First-principles data

compound; space group; case; theory; remark; defect formation enthalpy ΔHf [eV]
GaAlPSb; P2/m; V_Ga (q = 0) center, relative to the pure elements, supercell of 32 atoms; OFR2; doubtful: it includes the strain energy of another functional's geometry; 1.07
Sr2Sb2O2S3; C2/m; Sb_i (q = 0) center, relative to the pure elements, supercell of 27 atoms; HSE06 hybrid DFT; -; 3.23
Ga2Al2PAs3; Pmm2; H_i (q = 0) center, relative to the pure elements, supercell of 32 atoms; r²SCAN+D3(BJ)-ATM; -; 2.06
Y3ScIr4; P4/mmm; Ir_Sc (q = 0) center, relative to the pure elements, supercell of 32 atoms; r2SCAN meta-GGA; -; 3.94
MnFePt2Ni12; P4/mmm; H_i (q = 0) center, relative to the pure elements, supercell of 32 atoms; MACE-MPA-0 (machine-learned potential); -; -0.09
ScCuZnAl; F-43m; Sc_Zn (q = 0) center, relative to the pure elements, supercell of 32 atoms; r2SCAN meta-GGA; -; 1.51
Y4AuGaO; P2_1/m; Ga_Y (q = 0) center (next to 1 O), relative to the pure elements, supercell of 28 atoms; optB88-vdW; doubtful: it includes the strain energy of another functional's geometry; 1.19
La2Au3Zn4Ga; P-4m2; neutral Au-on-La antisite, 30-atom cell, from the pure elements; r2SCAN meta-GGA; -; 3.16
In3Ga4P4As3; R3m; V_Ga (q = 0) center (next to 4 As), relative to the pure elements, supercell of 42 atoms; HSE06 hybrid DFT; doubtful: it includes the strain energy of another functional's geometry; 2.91
ZrTi3NbN5; R3m; Zr_Ti (q = 0) center (site 1 of 3), relative to the pure elements, supercell of 40 atoms; PET-OMAD-S (machine-learned potential); -; 0.13
CsK2CdF5; Immm; V_F (q = 0) center (next to 2 Cd), relative to the pure elements, supercell of 36 atoms; DFT (PBEsol); -; 5.04
AsSeCl; C2/m; neutral Cl-on-Se antisite, 36-atom cell, from the pure elements; optB88-vdW; doubtful: it includes the strain energy of another functional's geometry; 0.26
Y3Sc4InN8; P-4m2; V_Sc (q = 0) center (site 1 of 3), relative to the pure elements, supercell of 32 atoms; r2SCAN meta-GGA; -; 9.51
Pt3GaO8; R-3m; Ga_i (q = 0) center, relative to the pure elements, supercell of 24 atoms; DFT-LDA; doubtful: it includes the strain energy of another functional's geometry; -2.70
TiNbWRu; Pmmm; V_W (q = 0) center, relative to the pure elements, supercell of 32 atoms; DFT-LDA; doubtful: it includes the strain energy of another functional's geometry; 2.42
Sc2AgGa; P4/mmm; Ag_Ga (q = 0) center, relative to the pure elements, supercell of 32 atoms; HSE06 hybrid DFT; doubtful: it includes the strain energy of another functional's geometry; 0.79